DFT results

| Compound | Case | Functional | Remark | Quadrupole coupling C_Q of ⁷¹Ga [MHz] |
|---|---|---|---|---|
| low-density amorphous InGaZnO4 (4.75 g/cm³) | Ga atom (bonded to 4 O; 3.39 Å from the defect) at an O vacancy (charge +2; the missing O was bonded to 1 In and 2 Zn; nearest metals In at 2.3 Å, Zn at 2.5 Å, Zn at 2.8 Å, Ga at 3.2 Å and Ga at 3.4 Å) | LAK on r2SCAN geometries | such values missed their lab check; a learned potential made the glass | 24.8 |